Computed values

Q: What does SevenNet-0 (machine-learned potential) give for BaLaTi2O6 (Fm-3m) (remark: without LO-TO splitting)?
A: The highest Γ-point phonon frequency is 630 cm^-1.

Task: estimate the PBE+U result for Mn$_{2}$Mo$_{2}$O$_{7}$ (manganese molybdenum oxide) (Fdd2).
Answer: a-axis length 7.901 Å, lattice parameter b 21.33 Å and c-axis length 7.357 Å

Task: estimate the B3PW91 result for ordered Ge$_{0.75}$Si$_{0.25}$ (P3m1) ((0001) biaxial strain, ε = -3%).
Answer: computed band-gap energy 1.1 eV

Task: estimate the GGA-PBEsol result for CoCuPt intermetallic (P6$_{3}$/mmc).
Answer: net spin moment 0.7 μ_B/atom

Task: estimate the GFN1-xTB (tight binding) result for ordered In$_{0.6}$Ga$_{0.2}$Al$_{0.2}$P (R3m).
Answer: volume per atom 24 Å³/atom

Task: estimate the GGA-PBEsol result for Al$_{3}$Ga$_{3}$N$_{5}$As (Cm).
Answer: ρ 4.796 g/cc, average nearest-neighbor distance 1.952 Å, a-axis length 12.30 Å, lattice parameter b 3.255 Å, c-axis length 7.797 Å and ∠(a, c) of the conventional cell 105.2 °

Q: What does HSE give for In4PAs2Sb (Pmm2)?
A: The computed E$_{g}$ (direct) is 0.233 eV.

Task: estimate the GGA-PBE result for Tb2FeB2 (Cmc21).
Answer: a-axis length 3.529 Å, lattice parameter b 13.62 Å and c-axis length 6.828 Å